DFT results

We ran HISS+SOC on tetragonal Ru2HfB2 (space group No. 139) (remark: doubtful: this method may have relaxed the cell to another structure than the given one) and found that its density of states within about 0.2 eV of the Fermi level is 0.277 states/eV per atom.
When trigonal Ag2Rh3Sb (space group No. 164) (+2.4% equibiaxial strain in (0001)) is calculated with DFT (PBEsol), the density of states within about 0.2 eV of the Fermi level is 0.924 states/eV per atom, the energy relative to the unstrained cell is 19.31 meV/atom and the mean in-plane stress, positive in tension is 7.999 GPa.
When trigonal Pt3SSe2Te3 (space group No. 156) (uniaxially strained by +1% along [1-100]) is calculated with rVV10, the density of states within about 0.2 eV of the Fermi level is 0.355 states/eV per atom, the energy relative to the unstrained cell is 0.720 meV/atom and the uniaxial stress, positive in tension is 0.984 GPa.
We ran DFT (PBEsol) on Sn3Pb2Si3 (space group Amm2) (at 2 GPa) and found that its density of states within about 0.2 eV of the Fermi level is 0.144 states/eV per atom.
When orthorhombic Au2Y3 (space group No. 65) is calculated with SOGGA, the density of states within about 0.2 eV of the Fermi level is 1.054 states/eV per atom.
When tetragonal Zn2CuMg (space group No. 139) is calculated with SCAN, the density of states within about 0.2 eV of the Fermi level is 0.218 states/eV per atom and the mean Fermi velocity is 11.27 10⁵ m/s.
We ran DFT (PBEsol) on tetragonal GaPd2AlSr (space group No. 119) and found that its density of states within about 0.2 eV of the Fermi level is 0.499 states/eV per atom, its Drude plasma energy (mean over directions) is 5.958 eV, its Drude plasma energy (in the basal plane) is 6.708 eV, its resistivity times mean free path, ρλ (mean over directions) is 10.66 10⁻¹⁶ Ω m² and its resistivity times mean free path, ρλ (in the basal plane) is 8.385 10⁻¹⁶ Ω m².
When BaPtGe3 (space group I4mm) is calculated with r2SCAN+SOC, the density of states within about 0.2 eV of the Fermi level is 0.320 states/eV per atom.
When cubic PbNi2Sc (space group No. 225) is calculated with DFT (LDA), the density of states within about 0.2 eV of the Fermi level is 0.638 states/eV per atom and the mean Fermi velocity is 4.017 10⁵ m/s.
When Nb2Os (space group P-3m1) is calculated with DFT (LDA), the density of states within about 0.2 eV of the Fermi level is 0.443 states/eV per atom.
We ran HISS+SOC on trigonal ReTaS3Se (space group No. 156) and found that its density of states within about 0.2 eV of the Fermi level is 0.430 states/eV per atom.
We ran r2SCAN+SOC on hexagonal ordered Mg0.5Zn1.5Cu (space group No. 191) and found that its density of states within about 0.2 eV of the Fermi level is 0.258 states/eV per atom.